Calculated properties

With r2SCAN meta-GGA, we obtain for a Ga atom (bonded to 4 O; 3.97 Å from the defect) at an O vacancy (charge 0; the missing O was bonded to 2 In and 2 Zn; nearest metals In at 1.7 Å, Zn at 1.9 Å, In at 2.1 Å, Zn at 2.1 Å and Ga at 3.4 Å) in amorphous InGaZnO4 of low density (5.24 g/cm³) (remark: not checked against measurements; a learned potential made the glass; with the core hole its sign may differ) a ΔEB(Ga 1s, initial state) with respect to the pristine-film Ga average of -0.13 eV and an initial-state ΔBE(Ga 1s) vs. the same atom without the defect of -0.19 eV.